formula	symmetry	case	functional	remark	change in rigid work of separation per Ca atom relative to the pure crystal [eV]	critical stress σ<sub>c</sub> for rigid cleavage, estimated at the r²SCAN peak-stress opening [GPa]	relative change in peak traction compared with the pure crystal, estimated at the r2SCAN peak opening [%]
aluminum(III) oxide	R-3c	(01-12) cleavage through a layer of substitutional Ca on Al sites, corundum-type structure, 2.05 Ca per nm² or 1 per 2 primitive cells of the plane, neutral cell, cut between atomic planes 1.35 Å apart, with O outermost on both sides	PBEsol on rescaled r2SCAN geometries	not checked against measurements	-1.20	36.8	-8.5